DFT results

Formula, Space group, System, Theory, Remark, Result, measured
cubic TiW7, Im-3m, "neutral vacancy on the tungsten sublattice (next to 8 W), simulation box of 32 atoms", LAK, -, electronic density of states near the Fermi level (within about 0.4 eV) 0.546 states/eV per atom, -
rhombohedral ScFe3, R-3m, -, MACE-MPA-0 (machine-learned potential), -, ΔHf -0.17 eV/atom, -
orthorhombic Mg2LaPrPt2In6, Pmm2, -, r²SCAN, doubtful: it includes the strain energy of another functional's geometry, "energy of mixing ΔE_mix (reference states: MgLaPtIn3 and MgPrPtIn3, both in space group Pmma) -2.085 meV per atom", -
Fe3O4, Fd-3m, -, r²SCAN, -, electronic density of states near the Fermi level (within about 0.4 eV) 0.479 states/eV per atom; spin polarisation near the Fermi level -99.90 %; largest atomic spin magnetic moment 3.962 μB, "ordered moment = 3.6 μB (single crystal, for Fe, 298 K, B (octahedral) site, possibly 1.2% Ti, room temperature uncertain)"
orthorhombic NiPS, Pca21, -, GGA-PBEsol, -, electronic density of states near the Fermi level (within about 0.4 eV) 0.560 states/eV per atom, -
orthorhombic MnAu2, Pnma, -, GGA-PBEsol, -, electronic density of states near the Fermi level (within about 0.4 eV) 0.542 states/eV per atom; largest atomic spin magnetic moment 3.942 μB, "MnAu2 (tetragonal, I4/mmm): ordered moment = 3.04 μB (for Mn, 290 K)"
(010) orthorhombic GaAlAsSb surface, Pmc21, 21.6 Å thick, HSE06, -, ⟨dNN⟩ 2.516 Å; slab thickness d between the centres of the outermost atoms 19.82 Å; shortest nearest-neighbor distance 2.463 Å, -
(100) orthorhombic BeZnS2 surface, Pna21, 6.2 Å thick, r2SCAN+D3(BJ), -, ionisation energy 6.49 eV, -
cubic potassium hexabromoiridate, -, "neutral vacancy on the bromine sublattice, simulation box of 36 atoms", MS-B86bl, -, electronic density of states near the Fermi level (within about 0.4 eV) 0.722 states/eV per atom, -
(110) monoclinic TaMo2Si6 surface, C2/m, 8.5 Å thick, GGA-PBEsol, -, surface formation energy 2.47 J/m^2, -
monoclinic WNbVCrC3, Pm, -, r²SCAN, -, ΔHf -0.25 eV/atom, -
tetragonal YGa6AlN8, P-42m, "neutral aluminum self-interstitial, 32-atom cell, μi = μi(pure element)", optPBE-vdW, doubtful: it includes the strain energy of another functional's geometry, formation enthalpy 4.47 eV, -